Crystal  Space group  Functional  Bulk modulus [GPa]
Sc3PtIn2  P4/mmm  MACE-MPA-0 (machine-learned potential)  71
TiNbWAl  I4/mmm, tetragonal  PBEsol  172
ZrCo3Al2  P4/mmm, tetragonal  PBEsol  180
Cs2MgIBr3  Immm  PBEsol  16